Computed values

| formula | space group | system | functional | remark | result | experimental value |
|---|---|---|---|---|---|---|
| rock-salt SrTe | Fm-3m | (110) surface, 14.0 Å film | PET-OMAD-S (machine-learned potential) | - | surface energy per unit area 0.61 J m-2 | - |
| ZnHgSTe(11-20) | P3m1, no. 156 | 8.6 Å slab | PBEsol+D3 | doubtful: it includes the strain energy of another functional's geometry | surface energy per unit area 0.37 J m-2 | - |
| NbPtSSe3 | P3m1 | neutral Nb vacancy, 24-atom cell, from the pure elements | rev-vdW-DF2 | doubtful: it includes the strain energy of another functional's geometry | E_form 3.41 eV | - |
| Li16Nb2N8O | R-3, no. 148 | neutral O_i, 27-site supercell, all Δμ = 0 relative to the elemental phases | MACE-MPA-0 (machine-learned potential) | - | E_form -0.41 eV | - |
| NbWSe4 | C2/m, no. 12 | - | PBE+D3(BJ) | - | V/N 20.4 Å3/atom | - |
| ordered In0.5Ga0.5S(100) | Pmn21, no. 31 | 7.5 Å slab | DFT-PBEsol | - | VBM depth below vacuum 5.91 eV | - |
| Li2ZnCdP2 | P-4m2, no. 115 | - | HSE06@PBE | - | calculated bandgap 1.71 eV | - |
| Fe2B | I4/mcm | (101) surface, 4.8 Å film | DFT-PBEsol | - | calculated bandgap 0.00 eV | bulk Fe2B (I4/mcm): band gap = 0 eV (a metal, no gap) |
| ZrSnSe4 | P2/m | - | DFT (LDA) | - | V/N 24.9 Å3/atom | - |
| ScCu3In2O6 | C2/m, no. 12 | neutral V_Cu (site 1 of 2), 36-site supercell, all Δμ = 0 relative to the elemental phases | MACE-MPA-0 (machine-learned potential) | - | E_form 0.74 eV | - |
| ordered Mg0.5Zn0.5Te(11-20) | P3m1, no. 156 | 6.7 Å slab | DFT-PBE | - | electron affinity χ 3.31 eV | - |
| Bi3SbTe6 | - | Mg_Bi (site 2 of 3) in a sheet, 1-in-6 replacement | DFT-PBEsol | - | calculated widest gap in the density of states around EF 0.901 eV; calculated ε(lowest unoccupied) − ε(highest occupied) 0.000 eV | - |
| NbGeCSi(11-20) | P3m1, no. 156 | 3.7 Å slab | DFT-PBEsol | - | work function 3.54 eV | - |
| ordered Hf0.5Zr0.5S2 | C2/m, no. 12 | free-standing 2D crystal, 1-layer-thick film | DFT (LDA) | - | energy of cleavage 0.26 J m-2 | - |
| W2STe3 | P3m1 | I substituting for S, 1 in 4 | rev-vdW-DF2 | - | ΔE_sub 1.59 eV | - |
| cubic zirconium nitride(001) | - | 9.1 Å slab | r²SCAN+SOC | - | DOS within ~0.2 eV of EF 0.467 states/eV per atom | - |